With DFT-r2SCAN, we obtain for BiInBa in P3m1 a volume of 38.1 Å³/atom. Calculations on CuLi2BN2 in I4/mmm with DFT-HSE06 yield a volume of 10.4 Å³/atom.